Calculated properties

Crystal  Method  Base-10 logarithm of the forward reaction rate constant in s⁻¹ at 200 °C  Base-10 logarithm of the forward reaction rate constant in s⁻¹ at 300 °C  Base-10 logarithm of the forward reaction rate constant in s⁻¹ at 400 °C  log10 of the site-normalized backward rate constant in s⁻¹ at unit coverages, 300 °C
F atom transfer from adsorbed SiF₂I to the Si-terminated CoSi₂(111) surface, leaving SiFI*  harmonic transition-state theory on RPBE//rev-vdW-DF2  7.1  8.0  8.7  10.6